DFT results

KTcCl₆ in R3̄m, shear strain of +2.25% between the [11̄00] and [112̄0] directions | DFT-r2SCAN | calculated E_gap: 0.00 eV
ordered PtS₁.₆Se₀.₄ in P3̄m1, +3% strain applied along the [11̄00] axis | r2SCAN+D3(BJ) | calculated E_gap: 0.29 eV
Ba₂TlSbO₆ in Fm3̄m | DFT-HSE06 | calculated E_gap: 1.08 eV
Au8Ag in I4/mmm, -0.5% uniaxial strain along [110] | HISS | calculated E_gap: 0.00 eV
ordered Sr₀.₅Ca₁.₅Si₀.₅Ge₀.₅ in Pm | DFT-HSE06 | calculated E_gap: 0.82 eV
SrBi₂S₄ in R3̄m, ordered R3̄m structure with 40% unlike-atom pairs | HSE06+D3(BJ) | calculated E_gap: 1.78 eV
calcium carbide in I4/mmm | HSE06@PBE | calculated E_gap: 2.44 eV
Mo₂Ge in P3̄1m | DFT-PBEsol (remark: doubtful: it relaxed to a cell whose proportions differ from the given one's by over 8%) | calculated E_gap: 0.00 eV
ordered KZr₀.₅Ti₀.₅O₃ in Cm, -0.8% strain applied along the [100] axis | OFR2 | calculated E_gap: 2.35 eV
Sc₅Ru₄Ga in P4/mmm | PBEsol+DMFT | calculated E_gap: 0.00 eV
Fe₂Pd₃Ni₃ in Pm | LDA (VWN) | calculated E_gap: 0.00 eV
V2WSiGe5 in P1, -2.4% uniaxial strain along [010] | DFT-HSE06 | calculated E_gap: 0.00 eV